Computed values

According to r2SCAN, substitutional Zn on the Si site (Zn_Si) in B2 cobalt monosilicide (1-in-16 replacement) has an average DOS within approximately ±0.4 eV of the Fermi level of 0.260 states/eV per atom, a degree of spin polarisation around E_F of -21.16 %, a total spin moment per cell of 14.11 μB and a maximum site-projected spin moment of 0.953 μB.

At the HISS level, neutral Se on the In site (Se_In) (5-fold site) in orthorhombic In3Se2 (Fdd2) (cell size N_atoms = 30) shows an average DOS within approximately ±0.4 eV of the Fermi level of 0.186 states/eV per atom.

At the r2SCAN+SOC level, monoclinic Ta3W2Mo3P8 (Pm) shows an average DOS within approximately ±0.4 eV of the Fermi level of 0.384 states/eV per atom.

At the PBEsol level, substitutional In on the Pb site (In_Pb) in hexagonal Zr5Pb3Sb (P6_3/mcm) (1-in-12 replacement) shows an average DOS within approximately ±0.4 eV of the Fermi level of 0.532 states/eV per atom.

According to PBEsol+SOC, tetragonal Nb4C5 (I4/m) has an average DOS within approximately ±0.4 eV of the Fermi level of 0.408 states/eV per atom.

According to PBEsol, Rh substituting for Co in Ir2CoPt (P4mm) (1 in 8) has an average DOS within approximately ±0.4 eV of the Fermi level of 1.183 states/eV per atom, a degree of spin polarisation around E_F of -11.09 %, a total spin moment per cell of 10.34 μB and a maximum site-projected spin moment of 1.502 μB.

According to LDA, neutral Ni on the Mg site (Ni_Mg) (6-fold site) in monoclinic Mg3Ni4P4 (C2/m) (cell size N_atoms = 33) has an average DOS within approximately ±0.4 eV of the Fermi level of 0.446 states/eV per atom.

At the PBEsol level, triclinic ordered In1.5Ga0.5B2As3Sb (P1) shows an average DOS within approximately ±0.4 eV of the Fermi level of 0.178 states/eV per atom and an energy of mixing ΔE_mix (reference states: In2B2As3Sb and Ga2B2As3Sb, both in space group Cm) of 3.227 meV per atom.

According to r2SCAN+rVV10, substitutional Ni on the Ge site (Ni_Ge) in L12 Fe3Ge (1-in-8 replacement) has an average DOS within approximately ±0.4 eV of the Fermi level of 0.546 states/eV per atom, a degree of spin polarisation around E_F of -21.13 % and a maximum site-projected spin moment of 2.683 μB.

According to HSE06, rhombohedral LaNiO3 (R-3c) has an average DOS within approximately ±0.4 eV of the Fermi level of 0.213 states/eV per atom.

According to optB88-vdW, trigonal ordered Hf0.75Ti0.25As (P3m1) has an average DOS within approximately ±0.4 eV of the Fermi level of 0.396 states/eV per atom.

According to PBEsol, the neutral La self-interstitial (La_i) in monoclinic LaAg6Al6 (C2/m) (cell size N_atoms = 26) has an average DOS within approximately ±0.4 eV of the Fermi level of 0.359 states/eV per atom.

According to r2SCAN+rVV10, Sc3CoIn2 (P4/mmm) has an average DOS within approximately ±0.4 eV of the Fermi level of 0.396 states/eV per atom, a degree of spin polarisation around E_F of 4.44 % and a maximum site-projected spin moment of 1.571 μB.

At the HISS level, substitutional Au on the Rh site (Au_Rh) (site 1 of 3) in orthorhombic Sr2Rh4CuSb3 (C222) (1-in-12 replacement) shows an average DOS within approximately ±0.4 eV of the Fermi level of 0.435 states/eV per atom.

At the r2SCAN level, a neutral Hf vacancy (site 1 of 3) in Hf5TiC2N4 (P-3m1) (36-atom cell) shows an average DOS within approximately ±0.4 eV of the Fermi level of 0.203 states/eV per atom.

According to HISS, trigonal Mg2ScAs2 (P-3m1) has an average DOS within approximately ±0.4 eV of the Fermi level of 0.349 states/eV per atom.